Calculated properties

We ran ωB97M-V//ωB97X-D3(BJ) on the gas-phase dissociation CrO3⁻ → CrO2 + O⁻ (remark: not checked against measurements; unsure, as CCSD(T) disagrees; the double hybrid and the other functionals disagree) and found that its dissociation energy at 0 K is 6.43 eV.

We ran ωB97M-V//ωB97X-D3(BJ) on the cleavage of an isolated As(SH)⁻ ion into As⁻ and neutral SH (remark: not checked against measurements) and found that its dissociation energy at 0 K is 3.02 eV.

We ran ωB97M-V//ωB97X-D3(BJ) on the gas-phase dissociation Re(OMe)⁺ → Re⁺ + OCH3 (remark: not checked against measurements) and found that its dissociation energy at 0 K is 3.27 eV.

We ran ωB97M-V//ωB97X-D3(BJ) on the gas-phase dissociation Ni(MeCp)H⁺ → NiH⁺ + MeCp (remark: not checked against measurements) and found that its dissociation energy at 0 K is 3.56 eV.

When SiFCl₃⁻(g) → SiCl₃(g) + F⁻(g) is calculated with ωB97M-V//ωB97X-D3(BJ) (remark: not checked against measurements), the dissociation energy at 0 K is 3.87 eV.

When the dissociation of gaseous NbOF₂⁺ into NbF₂ and O⁺ is calculated with ωB97M-V//ωB97X-D3(BJ) (remark: not checked against measurements), the dissociation energy at 0 K is 12.08 eV.

When the gas-phase dissociation Mo(NtBu)(NH2)⁻ → Mo(NH2)⁻ + NtBu is calculated with ωB97M-V//ωB97X-D3(BJ) (remark: not checked against measurements), the dissociation energy at 0 K is 4.84 eV.

We ran ωB97M-V//ωB97X-D3(BJ) on WF₃Cl₂⁻(g) → WF₂Cl₂⁻(g) + F(g) (remark: not checked against measurements) and found that its dissociation energy at 0 K is 5.23 eV.

When the gas-phase dissociation WHCl2⁻ → WHCl⁻ + Cl is calculated with ωB97M-V//ωB97X-D3(BJ) (remark: not checked against measurements), the dissociation energy at 0 K is 4.95 eV.

When the dissociation of gaseous POBr⁺ into PO and Br⁺ is calculated with ωB97M-V//ωB97X-D3(BJ) (remark: not checked against measurements), the dissociation energy at 0 K is 4.08 eV.

We ran ωB97M-V//ωB97X-D3(BJ) on the gas-phase dissociation ScCl2(NHMe)⁻ → ScCl(NHMe) + Cl⁻ (remark: not checked against measurements) and found that its dissociation energy at 0 K is 2.90 eV.

We ran ωB97M-V//ωB97X-D3(BJ) on the gas-phase dissociation nOctSH⁺ → CH2CH2CH2CH2CH2CH2SH + C2H5⁺ (parent molecule: 1-octanethiol) (remark: not checked against measurements) and found that its dissociation energy at 0 K is 3.06 eV.

We ran ωB97M-V//ωB97X-D3(BJ) on the gas-phase dissociation Zr(NMe2)(OH)2⁺ → Zr(OH)2 + NMe2⁺ (remark: not checked against measurements; a ground state's spin is unsure; the ion is taken intact, though it has a lower isomer) and found that its dissociation energy at 0 K is 7.01 eV.

When the gas-phase dissociation SnH2(OMe)⁻ → SnH(OMe) + H⁻ is calculated with ωB97M-V//ωB97X-D3(BJ) (remark: not checked against measurements), the dissociation energy at 0 K is 2.92 eV.

When InHFCl⁻(g) → InHCl(g) + F⁻(g) is calculated with ωB97M-V//ωB97X-D3(BJ) (remark: not checked against measurements), the dissociation energy at 0 K is 3.08 eV.

We ran ωB97M-V//ωB97X-D3(BJ) on loss of NCO⁺ from gaseous WCl₅(NCO)⁺ to leave neutral WCl₅ (remark: not checked against measurements; far from the other functionals) and found that its dissociation energy at 0 K is 4.01 eV.